First-principles data

Within r²SCAN+U+rVV10, Rh2O3 (R-3c) is found to have a theoretical E_g (direct) of 1.22 eV. Experimentally, Rh2O3 (III, Pbca) has a band gap of 1.2 eV. Sr3Zr2O7 (I4/mmm) was studied in r²SCANh, where its theoretical E_g (direct) equals 4.86 eV, its ρ_calc equals 5.19 g/cm³ and its signed distance to the hull of all other phases (positive above) equals 36 meV per atom.